1. adsorption system SiHOC(CH₃)(CHC(CH₃)(O)) on rhodium (100): rev-vdW-DF2 (remark: some starts fell apart, so it may be short-lived) net Bader charge on the adsorbate 0.07 e, work function change on adsorption (one adsorbate per 1.16 nm²) -0.58 eV, highest harmonic wavenumber of the adsorbate 3036 cm-1
2. CoH(PF₃)₄ on Co/Si-terminated CoSi(100) with 2.6 preadsorbed N(CH₃)₂ per nm², periodic surface cell of 1.56 square nanometres: rev-vdW-DF2 (remark: it may split as it lands) net Bader charge on the adsorbate -0.08 e, work function change on adsorption 0.10 eV, highest harmonic wavenumber of the adsorbate 1994 cm-1
3. Ni(tmeda) adsorbed on Si-terminated NiSi2(111) precovered with 5.2 Cl per nm², 1.15 nm² cell, tmeda: tetramethylethylenediamine: rev-vdW-DF2 net Bader charge on the adsorbate 0.19 e, work function change on adsorption -0.96 eV, highest harmonic wavenumber of the adsorbate 3050 cm-1
4. ethanethiol adsorbed on clean Ag(111), molecular adsorption, coverage 0.87 nm⁻²: r2SCAN+rVV10 net Bader charge on the adsorbate 0.08 e, work function change on adsorption -0.68 eV
5. HCO on Ir(111) with 7.8 preadsorbed Cl atoms per nm², periodic surface cell of 1.03 square nanometres: rev-vdW-DF2 (remark: the layer rearranges into a higher form than its reference, and a lower one may exist; the search may have missed a lower arrangement of the layer) net Bader charge on the adsorbate -0.03 e, work function change on adsorption -0.01 eV, highest harmonic wavenumber of the adsorbate 2641 cm-1
6. Al(CH₃) on Al/Co-terminated CoAl(110) with 14.3 preadsorbed Al atoms/nm², periodic surface cell of 0.91 square nanometres: rev-vdW-DF2 net Bader charge on the adsorbate 0.27 e, work function change on adsorption 0.05 eV, highest harmonic wavenumber of the adsorbate 3009 cm-1
7. Si2Cl6 adsorbed on Si-terminated PtSi(011) (axes b < a < c) precovered with 3.8 CH3 per nm², periodic surface cell of 1.58 square nanometres: rev-vdW-DF2 net Bader charge on the adsorbate -0.06 e, work function change on adsorption 0.08 eV, highest harmonic wavenumber of the adsorbate 593 cm-1
8. Ru(acac)2(CO)2 adsorbed on Ru(10-15) precovered with 5.9 O per nm², 1.69 nm² cell, acac: acetylacetonate: rev-vdW-DF2 (remark: the layer rearranges into a higher form than its reference, and a lower one may exist; the search may have missed a lower arrangement of the layer) net Bader charge on the adsorbate -0.72 e, work function change on adsorption -1.45 eV, highest harmonic wavenumber of the adsorbate 3106 cm-1
9. ZrCl₄ adsorbate on NH₂/NH-terminated β-Si₃N₄(10-10) (4.5 NH₂ nm⁻², 4.5 NH nm⁻²), molecular adsorption, coverage 0.76 nm⁻²: r2SCAN+rVV10 net Bader charge on the adsorbate -0.23 e, vacuum level shift on adsorption 1.63 eV
10. Al(N(CH3)2)3 adsorbed on Al/Sc-terminated Al3Sc(111) precovered with 2.0 Me-amd per nm², 2.03 nm² cell, Me-amd: N,N'-dimethylacetamidinate: rev-vdW-DF2 net Bader charge on the adsorbate -0.74 e, work function change on adsorption -0.04 eV, highest harmonic wavenumber of the adsorbate 3074 cm-1
11. SiH3SiHSiH3 adsorbed on Ru/Si-terminated CsCl-type RuSi(110) precovered with 7.2 Cl per nm², 0.97 nm² cell: rev-vdW-DF2 (remark: the surface itself rearranges; the layer rearranges into a higher form than its reference, and a lower one may exist; an adsorbate has partly split; an adsorbed state may be short-lived) net Bader charge on the adsorbate 0.50 e, work function change on adsorption -0.56 eV, highest harmonic wavenumber of the adsorbate 2182 cm-1
12. Cu(P(CH3)3)(acac) adsorbed on Al-terminated θ-CuAl2(001) precovered with 2.7 CH3CH(CH2)CH3 per nm², 1.83 nm² cell, acac: acetylacetonate: rev-vdW-DF2 (remark: the surface itself rearranges; a bond is so stretched that an adsorbate may be little more than its pieces; the layer rearranges into a higher form than its reference, and a lower one may exist; an adsorbed state may be short-lived; it may split as it lands; the search may have missed a lower arrangement of the layer) net Bader charge on the adsorbate -2.86 e, work function change on adsorption -0.59 eV, highest harmonic wavenumber of the adsorbate 3081 cm-1
13. AlH(CH3)2 adsorbed on Al-terminated Al3Ta(110) precovered with 8.6 CH3O per nm², 1.4 nm² cell: rev-vdW-DF2 (remark: the surface itself rearranges; the layer rearranges into a higher form than its reference, and a lower one may exist; an adsorbed state may be short-lived; the layer has a lower arrangement that the search missed) net Bader charge on the adsorbate -0.02 e, work function change on adsorption -0.04 eV, highest harmonic wavenumber of the adsorbate 3024 cm-1
14. Nb(CH₃)₃Cl₂ on Si-terminated NbSi₂(10-12) with a preadsorbed N(CH₃)₂ density of 3.3 × 10¹⁴ cm⁻², periodic surface cell of 1.53 square nanometres: rev-vdW-DF2 (remark: the layer rearranges into a higher form than its reference, and a lower one may exist; the search may have missed a lower arrangement of the layer) net Bader charge on the adsorbate -1.28 e, work function change on adsorption 0.20 eV, highest harmonic wavenumber of the adsorbate 3027 cm-1
15. MoCl₄ adsorbate on a tetragonal MoSi₂(112) slab with Si termination and a pre-existing Mo adlayer of 19.4 atoms nm⁻², periodic surface cell of 1.24 square nanometres: rev-vdW-DF2 (remark: an adsorbed state may be short-lived; it may split as it lands) net Bader charge on the adsorbate -1.32 e, work function change on adsorption 0.38 eV, highest harmonic wavenumber of the adsorbate 278 cm-1
16. HCl adsorbed on Si-terminated IrSi(011) (b < a < c) precovered with 10.2 P nm⁻², periodic surface cell of 1.57 square nanometres: rev-vdW-DF2 net Bader charge on the adsorbate -0.06 e, work function change on adsorption 0.12 eV, highest harmonic wavenumber of the adsorbate 2470 cm-1
17. CHCCHCHO_ads on platinum (111): rev-vdW-DF2 net Bader charge on the adsorbate -0.33 e, work function change on adsorption (one adsorbate per 1.29 nm²) -0.66 eV, highest harmonic wavenumber of the adsorbate 3035 cm-1
18. SiH₃Cl* on Si-terminated TaSi₂(10-12) precovered with 11.8 Si*/nm², periodic surface cell of 1.53 square nanometres: rev-vdW-DF2 net Bader charge on the adsorbate -0.06 e, work function change on adsorption 0.04 eV, highest harmonic wavenumber of the adsorbate 2193 cm-1
19. N adatom on Mo(110) already carrying 1.8 CH₂CHCHCH₂ species/nm², periodic surface cell of 1.12 square nanometres: rev-vdW-DF2 (remark: the layer has a lower arrangement that the search missed) net Bader charge on the adsorbate -1.24 e, work function change on adsorption 0.05 eV, highest harmonic wavenumber of the adsorbate 547 cm-1
20. CHCCHC adsorbed on RuAl(110) exposing both Al and Ru atoms: rev-vdW-DF2 net Bader charge on the adsorbate -1.70 e, work function change on adsorption (one adsorbate per 1.01 nm²) -0.34 eV, highest harmonic wavenumber of the adsorbate 3057 cm-1
21. CHCHCC adsorbed on η2-CuAl(001) terminated by Al and Cu (axes b < c < a): rev-vdW-DF2 net Bader charge on the adsorbate -1.76 e, work function change on adsorption (one adsorbate per 1.23 nm²) 0.08 eV, highest harmonic wavenumber of the adsorbate 3033 cm-1
22. H₂ adsorbed on the F-precovered (9.9 nm⁻²), Al/Rh-terminated RhAl(110) surface, periodic surface cell of 1.01 square nanometres: rev-vdW-DF2 (remark: the surface itself rearranges; it may split as it lands; the layer has a lower arrangement that the search missed; the search may have missed a lower arrangement of the layer; may include a further rebuilding of the surface) net Bader charge on the adsorbate 0.01 e, work function change on adsorption -0.30 eV, highest harmonic wavenumber of the adsorbate 2407 cm-1
23. N(CH₃)₂ on Al₃Ti(110) with Al termination and an C precoverage of 8.6 per nm², periodic surface cell of 1.4 square nanometres: rev-vdW-DF2 (remark: the surface itself rearranges; the layer rearranges into a lower form than its reference; the layer has a lower arrangement that the search missed; may include a further rebuilding of the surface) net Bader charge on the adsorbate -0.87 e, work function change on adsorption -0.36 eV, highest harmonic wavenumber of the adsorbate 2985 cm-1
24. enol tautomer of acetylacetone on pristine GaP(110), molecular adsorption, coverage 0.80 nm⁻²: r2SCAN+rVV10 net Bader charge on the adsorbate 0.01 e, vacuum level shift on adsorption -1.29 eV